Computed values

Calculations on Cr7TiO12 (P1) with r²SCAN+U yield a fully spin-polarised energy range at the top of the valence band of 1.72 eV and a conduction band edge splitting ΔE_c between spin channels of 0.13 eV.
Calculations on PdCaAs2 (#63) with r2SCAN yield an energy width ΔE of the hyperbolic window of 0.00 eV and a mean imaginary part of the interband dielectric function from 800 to 2500 nm of 28.
Calculations on CuV9 (#65) with r2SCAN yield a closest Cu–Cu contact distance of 2.50 Å and a closest V–V contact distance of 2.50 Å.
Calculations on C2H8N2O7V2Zn2 (#4) with r²SCAN+U+rVV10 yield a single-crystal elastic constant C46 of 3.6 GPa.